* O vacancy in amorphous In-Ga-Sn-Zn oxide (In:Ga:Sn:Zn = 2:1:1:2): HSE06 (remark: a learned potential made the glass; not checked against measurements) standard deviation over sites of the lowest single-hop barrier (charge +2, the vacancy moves) 0.34 eV
* Al3As4In in No. 215, Mo atom occupying an Al lattice site, an ordered alloy: DD-RSH-CAM highest stable charge 1 e
* atomistic model 2 of the all-amorphous SiO2-on-InGaZnO4 stack, C on O's site with added F (charge +5; 4.4 Å into the amorphous InGaZnO4 from the interface; nearest its centre are O at 1.6 Å, C at 1.8 Å and F at 1.8 Å) in a stack: PBEsol on HSE06 geometries (remark: atoms' shifts narrowly missed their lab check; one small model of the interface; includes a wider rearrangement of the stack; an unsure alignment; atoms move off their sites) initial-state Ga 2p binding-energy shift caused by the defect (one atom 3.7 Å from the defect's centre) 0.86 eV, initial-state Ga 2p binding-energy shift caused by the defect (one atom 3.9 Å from the defect's centre) 0.52 eV, initial-state O 1s binding-energy shift caused by the defect (one atom 4.2 Å from the defect's centre) 0.73 eV, initial-state O 1s binding-energy shift caused by the defect (one atom 4.4 Å from the defect's centre) 0.71 eV, initial-state Zn 2p binding-energy shift caused by the defect (one atom 4.5 Å from the defect's centre) 0.45 eV
* *CH3CH2I → *CH2CH2I + *H on Mo(110) predosed with chlorine to 8.9 atoms nm⁻², 1.12 nm² cell: harmonic transition-state theory on RPBE//rev-vdW-DF2 (remark: the barrier may be too high, as the path starts above the reactants' lowest state; the layer rearranges into a higher form than its reference, and a lower one may exist) log10 of the reaction probability per collision from the gas (300 °C, if the layer doesn't block it) -27.9
* As dangling bond (backed by two Ga) with added SH near the interface of Al2O3 on As-terminated GaAs(001), 0.7 Å into the GaAs from interface 1, the upper As-terminated (001) face of GaAs against Al2O3: r2SCAN (remark: one site in one model; one charge is only metastable; a lower structure may be missing; the passivant also bonds to other atoms; the passivant doesn't stay bonded at the defect; the defect moves or rebonds away from this site; the same calculation in HSE06 missed its lab check) transition level above valence band of GaAs (+2/0) -0.56 eV
* an antiparallel bilayer of CdBr2 in AbC AcB stacking, sites lettered from the bottom, anions in capitals: rev-vdW-DF2 (remark: not checked against measurements) electrostatic potential step (vacuum above minus below) 3.1 mV, interlayer shear mode of rigid layers 12.9 cm-1, interlayer breathing mode of rigid layers 25.3 cm-1, mean electrostatic potential at the upper layer's atoms minus the lower's 3.3 mV
* [MoO(C2H4NO2)(OH)2(H2O)] in water, distorted octahedral, doublet, ligand bound by 1 amine N and 1 carboxyl O; ligand, in any protonation state: glycinate: ωB97M-V/SMD//B3LYP-D4 with no outer waters intrinsic atomic orbital charge on Mo 1.78 e, intrinsic atomic orbital charge on the glycinate ligand -0.49 e, mean intrinsic atomic orbital charge per hydroxide ligand -0.44 e, intrinsic atomic orbital charge on the water ligand 0.18 e, intrinsic atomic orbital charge on the oxo ligand -0.59 e, intrinsic atomic orbital charge on the most positive H 0.444 e
* monoclinic (P21/c) ZrO2 with Al on 12.5% of the cation sites and compensating vacancies on 3.12% of the O sites, clamped to the polar phase's (111) plane at +2% biaxial strain, in its own lowest orientation, one quasi-random Zr28Al4O62 cell: HSE06 on r2SCAN+rVV10 geometries (remark: not checked against measurements) theoretical band gap (counting any defect levels) 5.03 eV
* F-terminated m-HfO2(-111) (18.3 F nm⁻²), Si atom (bonded to O and 3 C) of intact adsorbed SiMe3(OMe), coverage 0.76 per nm²: r2SCAN ΔSCF on r2SCAN+rVV10 geometries (remark: not checked against measurements; the surface is metastable, as it has a lower form; a bond of the surface opens) core-level Si 2p3/2 binding-energy shift (relative to Si bonded to O and 3 C in gaseous SiMe3(OMe)) 1.81 eV, initial-state part of the Si 2p3/2 shift (relative to Si bonded to O and 3 C in gaseous SiMe3(OMe)) 2.71 eV, final-state (screening) part of the Si 2p3/2 shift (relative to Si bonded to O and 3 C in gaseous SiMe3(OMe)) -0.90 eV
* zinc-blende InP in F-43m, O on P's site next to Sn on In's site, charge 0, C3v symmetry, local vibrational mode: the 2nd highest of 2, in a phonon gap: PBEsol at r2SCAN's lattice (remark: its lab check passed, but had no case like this) harmonic wavenumber (64-site cell, one k-point) 175 cm-1
* reaction Rh(acac)(cod)* → Rh(acac)* + cod* on Rh(211) precovered with 7.9 O per nm², 1.78 nm² cell, acac: acetylacetonate, cod: 1,5-cyclooctadiene: harmonic transition-state theory on r2SCAN+rVV10//rev-vdW-DF2 (remark: the same calculation in rev-vdW-DF2 missed its lab check on clean surfaces' barriers; the surface itself rearranges; any barrier to entering the layer is left out; DFT didn't follow the whole path; the slab's lower magnetic state isn't used; may be too fast, as any rise to the separated fragments isn't counted) log10 of the reaction probability per collision from the gas (300 °C, if the layer doesn't block it) -0.4
* oxidation of Si(SiH3)3-SiH3 (a cluster analogue of silicon) at its Si-Si linkage by H2O2 plus HCl in aqueous media, 3 further explicit waters, etchant at 1 mol/L, its parts already together, one-step oxidation: PBE0-D3(BJ)/SMD//B3LYP-D4 (remark: this method missed its lab check) Gibbs energy barrier at 25 °C (largest rise from the reactants or any minimum reached first) 120.5 kJ/mol, log10 of the Eyring rate per bond in s⁻¹ (25 °C, 1 mol/L of preassociated etchant) -8.3
* 2H-aluminum nitride, defect pair of a Mg atom occupying an Al lattice site and an Al-site vacancy, charge 0, spin 1, about Cs symmetry, nucleus: Al with 4 N at 1.85 to 1.90 Å, 4.65 Å from the atom with the most spin, mean of 2 alike: PBEsol on HSE06 geometries (remark: the ground state is unsure; may be spin-contaminated; the isotropic part lacks core polarization) isotropic ²⁷Al hyperfine coupling a 10.7 MHz, axial ²⁷Al hyperfine coupling b (A∥ = a + 2b) -0.46 MHz
* β-Si3N4(0001) functionalized with NH2 at 6.0/nm² and NH at 6.0/nm², band of the bend of NH bonded to two Si (the 2nd highest in wavenumber of 4 such; one mode per cell) at the reacting site after the step N-H* + SiCl4 → N-SiCl3* + HCl, 1.5 nm² cell: rev-vdW-DF2 (remark: such values missed their lab check in r2SCAN+rVV10; the product may have lower forms) harmonic wavenumber 1201 cm-1
* reaction Ru(CH3)Cp(CO)* → Ru(CH3)(Cp)* + CO* on Ru(0001): harmonic transition-state theory on RPBE//rev-vdW-DF2 (remark: an adsorbate's ring lies on the surface, and has nearly left its metal) log10 of the backward rate constant in s⁻¹ (300 °C, per site at unit coverages) 9.1
* ditantalum nitride (Ta2N) in No. 162, dissolved Be, rich limits set by the pure elements or spontaneous vacancies, ignoring other compounds: r2SCAN (remark: this method missed its lab check) equilibrium activation energy of diffusion by Ta vacancies, from its most stable site (Ta-rich) 6.88 eV, equilibrium activation energy of diffusion by Ta vacancies, from its most stable site (N-rich) 3.83 eV
* O diffusion into the Si/Ti-terminated Ti5Si3(0001) surface, the most weakly bound atom of an adsorbed layer of 10.4 O atoms/nm² (5 per cell), with the others left on the surface, from its most stable site up to 2.15 Å deep to that 2.15 to 4.3 Å deep: RPBE + harmonic transition-state theory on rescaled rev-vdW-DF2 geometries and vibrations (remark: not checked against measurements) log10 of the rate constant in s⁻¹ (200 °C) -9.2, log10 of the rate constant in s⁻¹ (300 °C) -5.3, log10 of the rate constant in s⁻¹ (400 °C) -2.6
* gas-phase ion-pair formation e⁻ + TiEt4 → TiEt3⁺ (rearranged) + C2H5⁻ + e⁻: B2GP-PLYP-D3(BJ)//ωB97X-D3(BJ) (remark: not checked against measurements) thermochemical threshold energy at 0 K 8.30 eV
* a-Al2O3/a-InGaZn4O7 stack, In atom (bonded to 6 O at 2.15 to 2.41 Å; bonded to the added O; 0.6 Å into the amorphous InGaZn4O7 from the interface) at interstitial O (charge 0; 2.5 Å into the amorphous InGaZn4O7 from the interface) in a stack: HSE06 ΔSCF (remark: atoms' shifts narrowly missed their lab check; one small model of the interface; includes a wider rearrangement of the stack; atoms move off their sites) core-level In 3d binding-energy shift (relative to the mean line inside the amorphous InGaZn4O7 without the defect) 0.32 eV
* gas-phase dissociation TaCl4(OMe) → TaCl4 + OCH3: CCSD(T)//ωB97X-D3(BJ) (remark: not checked against measurements) bond dissociation energy at 0 K 4.18 eV
* an extra In atom in amorphous Zn2SiO4, Fermi level at mid-gap: HSE06 on r2SCAN geometries (remark: not checked against measurements; a learned potential made the glass) most stable charge state 3 e
* Si4O5N2 (amorphous), reaction Si-O + HBr → Si-Br + H-O of one molecule with one Si-O bond, at one 1.62 Å bond picked for a low transition state, with the attacked Si bonded to 2 O and 2 N, and the leaving O to 2 Si at an angle of 132° to the bond, at the transition state: r2SCAN+rVV10 (remark: a learned potential made the glass; the attacked bond doesn't fully break) imaginary wavenumber with the rest of the glass held still 32 cm-1, distance from the attacked Si to the leaving O 1.78 Å, distance from the attacked Si to the molecule's Br 2.64 Å, distance from the molecule's Br to the transferred H 2.04 Å, distance from the leaving O to the transferred H 1.03 Å
* amorphous MgSiO3, reaction Si-O + H2 → Si-H + H-O of one molecule with one Si-O bond, at one 1.65 Å bond picked for a low transition state, with the attacked Si bonded to 4 O, and the leaving O to 1 Si and 2 Mg at angles of 93° and 113° to the bond: transition-state theory on r2SCAN+rVV10 (remark: not checked against measurements; a learned potential made the glass; other bonds change too; the highest of 2 saddles; rough, as the saddle's unstable mode wasn't resolved; no tunnelling or back reaction) log10 of the prefactor in s⁻¹ (including the zero-point term, 25 °C) 10.9, log10 of the prefactor in s⁻¹ (including the zero-point term, 400 °C) 11.6, log10 of the prefactor in s⁻¹ (including the zero-point term, 900 °C) 11.7
* HZO (HfZrO4) in No. 7, Cr atom occupying a Hf lattice site, polar orthorhombic phase, Hf and Zr in alternate (001) planes, charge -2, spin 2, about C1 symmetry, nucleus: O with 1 Hf at 2.01 Å, 1 Cr at 2.09 Å and 1 Zr at 2.11 Å, 2.09 Å from the atom with the most spin: r2SCAN on HSE06 geometries quadrupole coupling eQVzz/h of ¹⁷O 1.68 MHz, net spin on the atom (in its Voronoi cell) 0.021 electrons